Computed values

Within GGA-PBEsol, Nb5Ti [C2/m, No. 12] is found to have a softest optical mode frequency at q = 0 (negative if unstable) of 110.8 cm-1. AlCs2F8Ga [I4/mmm, No. 139] was studied in optB88-vdW, where its volume per atom equals 16.0 Å3/atom. Within GGA-PBEsol, Bi6Ca3Sr [C2, No. 5] is found to have a longitudinal sound speed in the polycrystalline material of 2.866 km s⁻¹, a polycrystalline transverse sound velocity of 1.459 km s⁻¹ and a Debye temperature from elastic constants of 153.2 K. CNNb2Ta2 [Imm2, No. 44] was studied in GGA-PBEsol, where its E_form equals -0.70 eV atom⁻¹. Within HSE, monoclinic nickel tungstate (+2% biaxial strain in the (001) plane) (remark: not the ground state) is found to have a softest optical mode frequency at q = 0 (negative if unstable) of 88.79 cm-1. Within DFT-LDA, gamma′-tetranickel nitride (+2.4% biaxial strain in the (001) plane) is found to have a magnetic moment per atom of 0.30 μ_B/atom. Bi2O8SrZr [C2/m, No. 12] was studied in SevenNet-l3i5 (machine-learned potential), where its G_Hill equals 52.09 GPa, its Young's modulus (Voigt–Reuss–Hill average) equals 135.9 GPa, its Poisson's ratio νH in the Hill approximation equals 0.305, its longitudinal sound speed in the polycrystalline material equals 5.275 km s⁻¹, its polycrystalline transverse sound velocity equals 2.796 km s⁻¹ and its Debye temperature from elastic constants equals 376.8 K. Al2Se5 [C2/m, No. 12] (-3% uniaxial strain along [010]) was studied in SevenNet-0+D3(BJ) (machine-learned potential), where its softest optical mode frequency at q = 0 (negative if unstable) equals -103.6 cm-1. Within TASK, C4GeSi3 [P-4m2, No. 115] (+3% uniaxial strain along [001], other dimensions held) is found to have a calculated minimum direct band gap of 2.238 eV. Within B3LYP, As2Mg2Sr [P-3m1, No. 164] is found to have a calculated bandgap of 2.54 eV. Ag8SF6 [R-3] (+1.5% biaxial strain in the (10-10) plane, other dimensions held) was studied in PET-MAD-S 1.6 (machine-learned potential), where its E_strained − E_unstrained equals 2.999 meV per atom and its mean biaxial stress (tension positive) equals 1.927 GPa. C6NbVW4 [P-6m2, No. 187] was studied in PET-OMat-S (machine-learned potential), where its E_form equals -0.20 eV atom⁻¹. As8Hf5Zr [I-4, No. 82] was studied in GGA-PBEsol, where its longitudinal sound speed in the polycrystalline material equals 4.706 km s⁻¹, its polycrystalline transverse sound velocity equals 2.655 km s⁻¹ and its Debye temperature from elastic constants equals 332.2 K. Within GAM, FeGa5La [P4/mmm, No. 123] (remark: not the ground state; doubtful) is found to have a softest optical mode frequency at q = 0 (negative if unstable) of 93.09 cm-1. AsIn6N2P2Sb [P1, No. 1] was studied in PET-MAD-S 1.6 (machine-learned potential), where its volume per atom equals 23.4 Å3/atom. CoRu7 [Fm-3m, No. 225] was studied in TM, where its calculated bandgap equals 0.00 eV.